Computed values

| compound | case | functional | remark | result |
|---|---|---|---|---|
| an O vacancy with added N near the interface of amorphous Al2O3 on amorphous InGaZn4O7 | 5.2 Å into the amorphous Al2O3 from interface 1 | HSE06 | one site in one model; a nearby site is lower; a lower state of another sort isn't counted; includes a wider rearrangement of the stack; a lower structure may be missing; not checked against measurements | DFT reaction energy of passivation against N$_2$ molecules, E$_F$ at mid-gap in amorphous InGaZn$_4$O$_7$ (negative values exothermic) 2.96 eV; passivation reaction energy at the midgap Fermi level of amorphous InGaZn$_4$O$_7$, NH$_3$ consumed and 3/2 H$_2$ formed (negative if exothermic) 4.07 eV |
| V_O–N complex near the a-SiO$_2$/a-InGaZnO$_4$ interface, model 2 | within non-crystalline SiO$_2$, 0.5 Å from interface no. 2 | HISS | one site in one model; includes a wider rearrangement of the stack; not checked against measurements | DFT reaction energy of passivation against N$_2$ molecules, E$_F$ at mid-gap in amorphous InGaZnO$_4$ (negative values exothermic) 1.11 eV; passivation reaction energy at the midgap Fermi level of amorphous InGaZnO$_4$, NH$_3$ consumed and 3/2 H$_2$ formed (negative if exothermic) 2.34 eV |